Computed values

MACE-MPA-0 (machine-learned potential) run on MnFeB₃ in Cmcm finished: bulk modulus = 227 GPa
SevenNet-0 (machine-learned potential) run on LuY₂Fe₃Co₆ in R3̄m finished: bulk modulus = 97 GPa
MACE-MPA-0 (machine-learned potential) run on V₅PtC₂ in Immm finished: bulk modulus = 275 GPa
DFT-PBEsol run on Ba₃MoO₆ in R3̄ finished: bulk modulus = 88 GPa
DFT-PBEsol run on V₂W₆CN₇ in P3m1 finished: bulk modulus = 391 GPa
MACE-MPA-0 (machine-learned potential) run on ZrIrCu in Cmcm finished: bulk modulus = 164 GPa
MACE-MPA-0 (machine-learned potential) run on Sr₂Pt₂Al₃ in C2/m finished: bulk modulus = 64 GPa
MACE-MPA-0 (machine-learned potential) run on ordered InAs₀.₄P₀.₄Sb₀.₂ in P1 finished: bulk modulus = 55 GPa
Stillinger-Weber (force field) run on ordered Zn₀.₃₇₅Cd₀.₆₂₅S in Cm finished: bulk modulus = 68 GPa
DFT-PBEsol run on Cs₂N₃Br in P4/mbm finished: bulk modulus = 16 GPa
PET-OMat-S+D3(BJ) (machine-learned potential) run on ordered Ba₀.₅Sr₀.₅LaCuS₃ in Amm2 finished: bulk modulus = 52 GPa
DFT-PBEsol run on CsRbInBiI₆ in R3 finished: bulk modulus = 13 GPa